Calculated properties

Compound  Functional  Remark  Energy of Bi in the substitutional position above its ground-state configuration there [eV]  ΔE(Bi_Cu–V_Cu) vs. the lowest-energy Bi configuration there [eV]
grain boundary diffusion of Bi along the Σ5 (310)[001] symmetric tilt grain boundary in fcc Cu  DFT (PBEsol)  the same calculation in r2SCAN missed its lab check  0.09  0.00